First-principles data

Formula, Symmetry, Method, Result
Ca2CuZn2As3, P63/mmc, r²SCAN, field gradient Vzz (Ca) -0.163 ×10²¹ V/m²; field gradient's asymmetry (Ca) 0.00; quadrupole coupling size (Ca) 0.161 MHz; highest NQR line (Ca) 0.034 MHz; field gradient Vzz (Cu) 9.42 ×10²¹ V/m²; field gradient's asymmetry (Cu) 0.00
CsAg2RuBr8, P-1, r²SCAN+rVV10, field gradient Vzz (Cs) 5.50 ×10²¹ V/m²; field gradient's asymmetry (Cs) 0.51; quadrupole coupling size (Cs) 0.456 MHz; highest NQR line (Cs) 0.095 MHz; field gradient Vzz (Ag) -5.62 ×10²¹ V/m²; field gradient's asymmetry (Ag) 0.74
AgBiOSe, Pca21, r²SCAN, mean electron effective mass 0.25 electron masses
MnSnSe3, P21/m, r²SCAN+rVV10, shear modulus 17.9 GPa; Young's modulus 46.2 GPa; Poisson ratio 0.29; density 5.73 g/cm³; hydrostatic bulk modulus 32.6 GPa; universal anisotropy index 3.2